DFT results

Co3Si5P in P-3m1, partner: Cu(111) by r2SCAN+rVV10 → work of adhesion to Cu(111) by r2SCAN+rVV10 2.37 J/m², wetting ratio with Cu(111) by r2SCAN+rVV10 0.64, energy of the interface with Cu(111) by r2SCAN+rVV10 0.20 J/m²
Ta3Mn3N in I41md by r2SCAN → computed band gap 0.0 eV
orthorhombic ZrSi (010)/cubic SrTiO3 (100) junction by r2SCAN+rVV10 (remark: this method failed a lab check: work of separation) → work of separation 1.95 J/m²
hexagonal CdS (11-20)/orthorhombic Sr2SnS4 (100) junction, lattice match 2 by r2SCAN+rVV10 → work of separation 0.490 J/m², shortest distance across 2.61 Å, interface dipole 1.52 eV
cubic KMgF3 (100) on a cubic SrTiO3 (100) substrate by r2SCAN+rVV10 with HSE06 band edges → valence offset (film less substrate) -3.92 eV, conduction offset (film less substrate) 2.55 eV
hexagonal CdS (10-10) on a monoclinic HfO2 (11-1) substrate by r2SCAN+rVV10 with HSE06 band edges → valence offset (film less substrate) 1.89 eV, conduction offset (film less substrate) -1.59 eV
Hf6RuSb2(21-30) surface in P-62m by r2SCAN → surface energy 1.7 J/m2
tetragonal In (101) contact to cubic CaS (100) by r2SCAN+rVV10 with HSE06 band edges (remark: this method failed a lab check: a barrier's change between two metals on one substrate) → electron barrier 1.09 eV, hole barrier 2.30 eV